Computed values

hexagonal lanthanum oxide, Sb substituting for La (Sb_La), charge +1, spin 1/2, about C3v symmetry, nucleus: O with 5 La at 2.44 to 2.82 Å, 3.21 Å from the atom with the most spin, mean of 3 alike by DFT-HSE06 (remark: this charge is never the stable one) => ¹⁷O HFC principal value Aii (lowest in magnitude) -3.72 MHz, ¹⁷O principal hyperfine coupling constant (middle by magnitude) -3.85 MHz, oxygen-17 hyperfine interaction tensor eigenvalue farthest from zero -15.6 MHz, core-polarization contribution to the ¹⁷O isotropic hyperfine coupling constant 3.23 MHz
O vacancy with 2 N in place of 2 O beside it near the interface of amorphous SiO2 on amorphous InGaZnO4, depth in a-InGaZnO4 = 0.8 Å, relative to interface 1 by TASK (remark: one site in one model; involves a charge at which two N have bonded as N2 or its anion; includes a wider rearrangement of the stack; an unsure charge correction; its depth differs with its charge; the same calculation in HSE06 missed its lab check) => Et − Ev (+6/0), a-InGaZnO4 1.37 eV, Et − Ev (+5/0), a-InGaZnO4 1.29 eV
thermal ALD of copper on Cu(111) with [CuI]3 as the precursor and CH3CH(CH3)OH as the co-reactant, doses: 10 Pa for 2 s then 100 Pa for 10 s, with 5 s purges by a mean-field microkinetic model on RPBE//rev-vdW-DF2 (worse than guessing on published processes) (remark: this model missed its lab check; growth may be false or begin too cold, as the functionals may put it too far downhill; no growth of Cu) => net Cu growth per cycle at 100 °C 0.00 atoms/nm², net Cu growth per cycle at 200 °C 0.00 atoms/nm²
SiH(CH3)3(ads) → Si(CH3)3(ads) + H(ads) on Mo(110) at a Si precoverage of 10.7 nm⁻², A = 1.12 nm² by rev-vdW-DF2 (remark: this method missed its lab check on clean surfaces' barriers) => forward barrier Ea,fwd, referenced to the adsorbed reactant 0.19 eV, apparent activation energy relative to the gas-phase reactant -0.28 eV
clean TiN(100), W atom (in C10H24N3W; bonded to 3 N, and to N of the surface) of the adsorbed product of the step W(NtBu)2(NMe2)2 → W(NtBu)2(NMe2)* + NMe2*, surface coverage 0.86 nm⁻² by r2SCAN+rVV10 (remark: the product may have lower forms) => shortest W–N bond 1.78 Å, longest W–N bond length 2.15 Å, tungsten–nitrogen bond distance to the surface 2.07 Å, vertical distance above the highest heavy atom of the adsorbate-free surface 2.1 Å
wurtzite GaN with Be on 4.17% of the cation sites and Si on 4.17% of the cation sites, stress-free, one quasi-random Ga44Be2Si2N48 cell, single domain by DFT-HSE06 (remark: not checked against measurements) => e33 0.73 C m⁻², e31 -0.39 C m⁻², e15 -0.26 C m⁻², e31,eff of a substrate-clamped thin film -0.57 C m⁻²
cubic SiC (silicon carbide) (F-43m, no. 216), He_i at the C core of the Lomer edge dislocation, Burgers vector 1/2⟨110⟩, line along ⟨110⟩, glide plane (001), core structure: 5/7 ring, one defect per 12.3 Å of line by HSE06 on r2SCAN geometries (remark: not checked against measurements; the crystal between the cell's cores is strongly sheared) => ground-state charge of the core-segregated defect with EF at the middle of the band gap 0.00 e, equilibrium charge state q in the bulk for EF = E_VBM + Eg/2 0.00 e
O vacancy with added 2 H near the interface of SiO2 on the polar faces of 4H-SiC (model 3), 0.8 Å into a-SiO2 from interface 1, SiO2/4H-SiC(0001) (Si face) by DFT-HSE06 (remark: one site in one model; this method missed its lab check) => E(+2/0) − EV in terms of the 4H-SiC valence band edge 0.87 eV